{"formula": "PrCr2Si2C", "sg": "P4/mmm", "xc": "DFT (r2SCAN)", "density [g/cm³]": 5.89, "energy above competing phases [meV/atom]": 33, "states at Fermi level [per eV per atom]": 0.42}
{"formula": "K₃I₂Br", "sg": "P-3m1", "xc": "DFT (r2SCAN)", "density [g/cm³]": 3.00, "energy above competing phases [meV/atom]": 6, "cohesive energy [eV/atom]": 2.86}
{"formula": "Zn₂MgAs₂", "sg": "P-3m1", "xc": "optB86b-vdW", "density [g/cm³]": 5.30, "energy above competing phases [meV/atom]": -24, "states at Fermi level [per eV per atom]": 0.02}
{"formula": "Rb₂W₃O₁₂Te", "sg": "P31c", "xc": "r2SCAN+rVV10", "density [g/cm³]": 6.26, "energy above competing phases [meV/atom]": -7, "cohesive energy [eV/atom]": 5.73}